First-principles data

Calculations on a surface Zr atom (bonded to 6 O; 1.4 Å below the adsorbate-free surface's top heavy atom) beside the adsorbed product of the step OH* + MeSO3H → O3SMe* + H2O on hydroxylated monoclinic ZrO2(-111), with 4.5 bridging OH per nm² (coverage 0.75 per nm²) with r2SCAN+rVV10 (remark: the product may have lower forms) yield a minimum bond distance r_min(Zr–O) of 1.97 angstrom and a maximum Zr–O bond length of 2.20 angstrom.